Crystal  Space group  Case  Method  Volume [Å3/atom]
Mg2Hg3Se3Te2  R3m  +3% biaxial strain in the (0001) plane  HSE06 hybrid DFT  32
tetragonal ordered Na<sub>2.5</sub>Li<sub>0.5</sub>Sb  P4/mmm, #123  -  DFT (PBEsol)  25
monoclinic La<sub>6</sub>Sb<sub>3</sub>Se<sub>2</sub>S  C2/m, #12  -1.5% uniaxial strain along [010]  r2SCAN meta-GGA  31
hexagonal BaGa<sub>2</sub>O<sub>4</sub>  P6<sub>3</sub>22, #182  -  DFT (PBEsol)  16
trigonal GeGaSbS  P3m1, #156  -  vdW-DF3-opt2  26
monoclinic Li<sub>2</sub>Al<sub>2</sub>SSe<sub>3</sub>  C2, #5  -  HSE06 hybrid DFT  22
trigonal Ca<sub>2</sub>SnS<sub>3</sub>  P-3m1, #164  -  optB88-vdW  24
rhombohedral ordered SnSe<sub>0.75</sub>Te<sub>0.25</sub>  R-3m, #166  -  DFT (PBEsol)  27
hexagonal Lu<sub>2</sub>Mg  P6<sub>3</sub>/mmc, #194  -  DFT (PBEsol)  26
trigonal In<sub>4</sub>Al<sub>2</sub>AsSb<sub>5</sub>  P3m1, #156  -1% biaxial strain in the (0001) plane  HSE06 hybrid DFT  31
rhombohedral In<sub>3</sub>Se  R-3m, #166  -  LAK  30
rhombohedral In<sub>6</sub>AlAs<sub>7</sub>  R3m, #160  -  PET-OMat-S (machine-learned potential)  29
orthorhombic GaB<sub>4</sub>As<sub>4</sub>Sb  Imm2, #44  -  optPBE-vdW  17
In2SSe2  Cm  -  TM  28
Mg2Zn3Se3Te2  R3m  -  HSE06 hybrid DFT  27
monoclinic Ta<sub>2</sub>CrMn<sub>2</sub>Co  C2/m, #12  -  HSE06 hybrid DFT  13